Formula	Space group	System	Method	N(E) within ~0.4 eV of E_F [states/eV per atom]
Ba₃Zn₄Si₄	Immm, No. 71	Si_Zn[0] defect (4-fold site), 33-atom simulation cell	HSE06	0.261
L12 NbRu₃	-	Sc_Nb defect, 1 out of 8	LDA	1.179
La₂Pd₄As₃P	P-4m2, No. 115	Au_Pd defect (site 1 of 3), 1 out of 16	BEEF-vdW	0.396
ordered Hf₀.₅Ti₀.₅N	P-3m1, No. 164	-	PBEsol	0.351
Ti₃Ru₄Al	Pmmm, No. 47	-	PBEsol	0.413
CaPd₂Sn	Pmmn, No. 59	Pd_Sn[0] defect, 32-atom simulation cell	HSE06	0.340
LaPt4Ga6	P-6m2	-	r2SCAN	0.348
Sc₅Ge₃	P6₃/mcm, No. 193	-	HSE06	0.421
TaSn2S4Se2	P-3m1	Al substituting for Sn, 1 in 8	HSE06+D3(BJ)	0.254
Ca2MgTl4Al2	C2/m	-	r2SCAN	0.385
La9AlSn2	P4/mmm	In substituting for Sn, 1 in 4	r2SCAN	1.145
PdTl2	I4/mcm	Cd substituting for Pd, 1 in 8	HSE06	0.369